Computed values

Within DFT (r2SCAN), Mn2Co4GeSi [R-3m, no. 166] is found to have a formation energy from the elements of -0.38 eV/atom.

Within r2SCAN+U, Ba5Cr5O14 [P-3m1, no. 164] is found to have a formation energy from the elements of -2.68 eV/atom.